Simulation summary

| Compound | System | Method | Remark | Result |
|---|---|---|---|---|
| bare anatase TiO2(001) | etch step *TiBr3 + HBr(g) → *TiBr3-Br + H (on 1 O), where Br is shared with Ti (HBr splitting its H-Br bond; once the site has reacted with 3 HBr), 1.28 nm² cell | r2SCAN+rVV10 | not checked against measurements; a higher saddle may lie on the way; the saddle covers only a later part of the step; the surface is metastable, as it has a lower form | activation energy barrier, intermediate as reference 1.10 eV; ΔE$_{TS}$ (relative to the separated reactants) 0.03 eV |
| hydroxylated α-cristobalite SiO$_2$(101) (single silanols, 4.9 OH/nm²) | reaction O-GaEt2* + N2H4 → O-GaEt(NHNH2)* + C2H6 (co-reactant's ligand exchange; following O-H* + GaEt3 → O-GaEt2* + C2H6; the grafted Ga is bonded to one O and one OH of the surface), 1.63 nm² surface cell | HSE06-D3(BJ)//r2SCAN+rVV10 with a ωB97M-V cluster correction | r2SCAN+rVV10 missed its lab check on barriers | barrier height ΔE‡ referenced to the adsorbed reactant state 1.35 eV; ΔE$_{TS}$ (vs. separated reactants) 0.24 eV; activation barrier for the reverse reaction, starting from the adsorbed products 1.03 eV |
| otherwise H-covered 4H-SiC(000-1) | reaction F* + H* → HF(g) (recombinative desorption) at two neighbouring top atoms (C-F and C-H), 0.98 nm² cell | HSE06-D3(BJ)//r2SCAN+rVV10 with a ωB97M-V cluster correction | r2SCAN+rVV10 missed its lab check on barriers; a spin crossing wasn't calculated; its electronic state is in doubt | energy barrier 3.49 eV; overall ΔE‡ including the desorption step (greatest rise from any state to any that follows it) 3.49 eV |
| silicon (100) surface in the 2×1 reconstruction with one chlorine atom at each end of every dimer | etch step (*Si)2(*SiCl)SiCl + ClF(g) → (*Si)2SiClF + *SiCl2 (ClF breaking the Si-Si dimer bond), 1.18 nm² supercell | RPBE//r2SCAN+rVV10 | r2SCAN+rVV10 missed its lab check on barriers; a lower path may exist; for an etchant aimed at that atom, though a free one may go elsewhere | ΔE‡ relative to the adsorbed reactants 0.97 eV; ΔE$_{TS}$ vs. isolated reactants 1.08 eV; E$_a$,overall (largest value of later-state energy minus earlier-state energy) 1.08 eV |
| bare GaN(10-10) | etch step CCl4(g) → CCl3 (on 2 Ga) + Cl (on 1 Ga), where the CCl3 is held only through its Cl, with no bond from its C to the surface (CCl4 breaking its C-Cl bond), 0.99 nm² cell | HSE06-D3(BJ)//r2SCAN+rVV10 | not checked against measurements; a structure isn't fully relaxed; the path was followed in a higher electronic state | ΔE‡ relative to the adsorbed reactants 0.69 eV; ΔE$_{TS}$ vs. isolated reactants -0.17 eV; E$_a$,overall (largest value of later-state energy minus earlier-state energy) 0.69 eV |
| fluorinated (0001)-oriented alpha-phase Al$_2$O$_3$, fluorine areal density 15.3×10¹⁴ cm⁻² | ligand transfer F* + Al(CH3)3 → CH3* + AlF(CH3)2, which hands CH3 to a top Al atom (originally bonded to 3 O and 3 F; already with 1 CH3 in place of as many F), surface unit cell of 1.37 nm² | RPBE//r2SCAN+rVV10 | r2SCAN+rVV10 missed its lab check on barriers; a surface atom is also pulled from its site; other bonds change too | intrinsic barrier from the adsorbed state 2.31 eV; ΔE$_{TS}$ (relative to the separated reactants) 2.57 eV; reverse activation barrier relative to the adsorbed products 1.95 eV |
| clean (110) surface of W | reaction NH2* → NH* + H* (ligand's decomposition on a metal; following NH3 → NH2* + H), surface cell area 1.13 nm² | RPBE//r2SCAN+rVV10 | not checked against measurements | reaction barrier 0.67 eV; reverse activation energy 1.47 eV |
| otherwise Cl-covered Ge(001) with a (2×1) reconstruction | reaction GeCl4(g) → GeCl3* + Cl* (dissociative adsorption) at the two atoms of one dimer (bare Ge and bare Ge), surface cell area 2.56 nm² | RPBE//r2SCAN+rVV10 | r2SCAN+rVV10 missed its lab check on barriers | forward reaction barrier from the adsorbed state 0.62 eV; energy of the transition state above the separated reactants 0.90 eV; reverse activation energy 1.20 eV; overall kinetic barrier (largest cumulative energy climb between any state and a later one) 0.90 eV |
| amorphous Si$_3$N$_4$ substrate covered with NH$_2$ at 4.3 per nm² and NH at 4.3 per nm² | etch step (*N)SiF3 + HF(g) → *NH + SiF4(g) (HF breaking the last Si-N back bond; once the site has reacted with 2 HF; the site also has a dative bond to *NH2), reactant geometry at Si: r(Si–F) = 1.61, 1.61, 1.63 Å and r(Si–N) = 1.73, 2.15 Å, scissile bond 1.73 Å, A$_{cell}$ = 1.16 nm² | rev-vdW-DF2//r2SCAN+rVV10 | r2SCAN+rVV10 missed its lab check on barriers; a barrierless path may exist; its edge-sharing tetrahedra may be unusually reactive; one patch of a glass that a learned potential made; one site of one small amorphous model; the saddle covers only part of the step; the surface is metastable, as it has a lower form | ΔE‡ relative to the adsorbed reactants 1.34 eV; ΔE$_{TS}$ vs. isolated reactants 0.49 eV; reverse barrier height (from an intermediate state) 1.66 eV |
| clean (0001) surface of Re | reaction SiH2Cl2 → SiH2Cl* + Cl* (dissociative adsorption), surface cell area 1.05 nm² | r2SCAN+rVV10 | this method missed its lab check on barriers; a lower path may exist | forward reaction barrier from the adsorbed state 0.37 eV; energy of the transition state above the separated reactants -2.64 eV; reverse activation energy 0.94 eV |
| otherwise unpassivated InP(110) surface | reaction H* + H* → H2(g) (recombinative desorption) at two top atoms that face each other across a trough (In-H and P-H), surface cell area 1.47 nm² | r2SCAN+rVV10 | this method missed its lab check on barriers | reaction barrier 0.72 eV; E$_a$,rev (from adsorbed products) 0.87 eV |
| hydroxylated (0001) surface of wurtzite-type ZnO, bearing 5.6 bridging OH groups per square nanometre | reaction O-Ga(NMe2)2* + H2O → O-Ga(NMe2)(OH)* + HNMe2 (co-reactant's ligand exchange; following O-H* + Ga(NMe2)3 → O-Ga(NMe2)2* + HNMe2; the grafted Ga is bonded to one O and one OH of the surface), surface cell area 1.08 nm² | rev-vdW-DF2//r2SCAN+rVV10 | r2SCAN+rVV10 missed its lab check on barriers; a higher saddle may lie on the way; a lower path may exist; the barrier may be largely the molecule's release from another site; the polar slab has an unscreened field | forward reaction barrier from the adsorbed state 1.16 eV; energy of the transition state above the separated reactants -0.05 eV; E$_a$,rev (from adsorbed products) 0.49 eV |
| WO$_3$ with an amorphous structure | reaction W-O + NH3 → W-NH2 + H-O of one molecule with one W-O bond, for one 1.94 Å W–O bond chosen for its low-energy transition state, attacked W coordinated by 5 O, leaving O by 2 W, W–O–W angle 105° | r2SCAN+rVV10 | barely checked against measurements; a learned potential made the glass; other bonds change too; its cells are open ones, with large voids; probably about 0.2 eV too low, to judge by coupled cluster on molecules; the search is unsure in glasses with a metal | ΔE‡ relative to the molecule's lowest minimum beside the bond 1.15 eV |
| TiN(100) surface without adsorbates | reaction Ti(OiPr)4 → Ti(OiPr)3* + OiPr* (dissociative adsorption), surface cell area 1.16 nm² | r2SCAN+rVV10 | this method missed its lab check on barriers; a structure isn't fully relaxed; crowded by its periodic images | forward reaction barrier from the adsorbed state 1.73 eV; energy of the transition state above the separated reactants -2.78 eV; reverse activation energy 0.57 eV; overall kinetic barrier (largest cumulative energy climb between any state and a later one) 1.73 eV |
| Ru(10$\bar{1}$0) with 1.1 F/nm² on the terrace | etch step *Ru + *F → RuF(g) (the Ru is an adatom, and takes F from the terrace), surface unit cell of 0.92 nm² | r2SCAN+rVV10 | not checked against measurements; its electronic state is in doubt; r2SCAN+rVV10's magnetism here may be an artefact; the saddle may be that of another motion | activation energy E$_a$ 0.21 eV; reverse activation barrier relative to the adsorbed products 0.16 eV |
| SiO$_2$ glass with six Si atoms per OH group (represented by Si$_{36}$O$_{75}$H$_6$) | reaction Si-OH + CH3OH → Si-OCH3 + H2O of one molecule with one Si-OH bond, single typical site, bond length 1.61 Å, target Si coordination: 4 O, leaving O coordination: 1 H and 1 Si, angle to the bond at O: 123° | rev-vdW-DF2 on r2SCAN+rVV10 geometries | barely checked against measurements; the glass is a bond-switching model; other bonds change too; probably about 0.2 eV too low, to judge by coupled cluster on molecules; includes the molecule's move from another atom, where it may react more easily | ΔE‡ relative to the molecule's lowest minimum beside the bond 1.66 eV |
| bare monoclinic ZrO2(001) | etch step *OH + *OH → *O + H2O(g) (H2O forming from OH and a neighbouring OH; once the site has reacted with 2 HBr), 1.07 nm² cell | RPBE//r2SCAN+rVV10 | not checked against measurements; a higher saddle may lie on the way; the initial surface may have a lower form; the saddle covers only a later part of the step; the surface is metastable, as it has a lower form | E$_{TS}$ − E$_{IS}$ 0.14 eV; E$_a$,overall (largest rise from any state to a later one, incl. desorption) 0.61 eV |
| clean InAs(001)-β2(2×4) | reaction Zn(C2H5)2(g) → ZnC2H5* + C2H5* (dissociative adsorption) at the two atoms of one dimer (bare As and bare As), the dimer is a top one, 2.96 nm² cell | HSE06-D3(BJ)//r2SCAN+rVV10 | r2SCAN+rVV10 missed its lab check on barriers; a lower path may exist | forward reaction barrier from the adsorbed state 1.53 eV; energy of the transition state above the separated reactants 0.68 eV; reverse activation energy 2.39 eV; overall kinetic barrier (largest cumulative energy climb between any state and a later one) 1.53 eV |
| (001) surface of monoclinic HfO$_2$, hydroxylated with 7.6 bridging OH per nm² | reaction O-Zr(NMe2)3* + H2O → O-Zr(NMe2)2(OH)* + HNMe2 (co-reactant's ligand exchange; following O-H* + Zr(NMe2)4 → O-Zr(NMe2)3* + HNMe2; the grafted Zr is bonded to two O and one OH of the surface), 1.06 nm² surface cell | rev-vdW-DF2//r2SCAN+rVV10 | r2SCAN+rVV10 missed its lab check on barriers; a higher saddle may lie on the way; a lower path may exist; the barrier may be largely the molecule's release from another site | barrier height ΔE‡ referenced to the adsorbed reactant state 0.66 eV; ΔE$_{TS}$ (vs. separated reactants) -0.22 eV; activation barrier for the reverse reaction, starting from the adsorbed products 1.11 eV |
| clean (111) surface of Rh | reaction WF6 → WF5* + F* (dissociative adsorption), surface cell area 0.99 nm² | rev-vdW-DF2//r2SCAN+rVV10 | r2SCAN+rVV10 missed its lab check on barriers; its electronic state is in doubt; r2SCAN+rVV10's magnetism here may be an artefact; the saddle covers only part of the step; the saddle may be that of another motion | forward reaction barrier from the adsorbed state 0.28 eV; energy of the transition state above the separated reactants 0.24 eV; reverse activation energy 0.04 eV; overall kinetic barrier (largest cumulative energy climb between any state and a later one) 0.28 eV |
| SnO$_2$ with an amorphous structure | reaction Sn-O + CH3OH → Sn-OCH3 + H-O of one molecule with one Sn-O bond, one 2.09 Å bond screened for low product energy, nearest neighbours 6 O for the attacked Sn and 3 Sn for the leaving O, whose remaining bonds lie 106° and 124° from this one | rev-vdW-DF2 on r2SCAN+rVV10 geometries | barely checked against measurements; a learned potential made the glass; other bonds change too; probably about 0.2 eV too low, to judge by coupled cluster on molecules; the search is unsure in glasses with a metal; includes the molecule's move from another atom, where it may react more easily; a higher saddle may lie on the way | ΔE‡ relative to the molecule's lowest minimum beside the bond 1.04 eV |
| LiF(100) | ligand transfer F* + SnCl2 → Cl* + SnFCl, which hands Cl to a top Li atom (originally bonded to 5 F), 1.18 nm² cell | rev-vdW-DF2//r2SCAN+rVV10 | r2SCAN+rVV10 missed its lab check on barriers; no saddle was found; the product has a lower form | intrinsic barrier from the adsorbed state 2.88 eV |
| HfF$_4$ surface with (100) orientation | ligand transfer F* + Si(CH3)3(NMe2) → NMe2* + SiF(CH3)3, which hands NMe2 to a top Hf atom (originally bonded to 6 F), surface unit cell of 1.52 nm² | HSE06-D3(BJ)//r2SCAN+rVV10 | r2SCAN+rVV10 missed its lab check on barriers; a lower path may exist | intrinsic barrier from the adsorbed state 1.40 eV; ΔE$_{TS}$ (relative to the separated reactants) -0.24 eV; reverse activation barrier relative to the adsorbed products 0.87 eV; E$_a$,overall (largest rise from any state to a later one, incl. desorption) 1.40 eV |
| InSb(110) surface without adsorbates | reaction Ga(C2H5)3(g) → Ga(C2H5)2* + C2H5* (dissociative adsorption; Ga(C2H5)2 goes to the Sb atom and C2H5 to the In atom) at two bonded surface atoms (bare In and bare Sb), surface cell area 1.80 nm² | r2SCAN+rVV10 | this method missed its lab check on barriers | forward reaction barrier from the adsorbed state 0.26 eV; energy of the transition state above the separated reactants -0.66 eV; reverse activation energy 0.37 eV; overall kinetic barrier (largest cumulative energy climb between any state and a later one) 0.26 eV |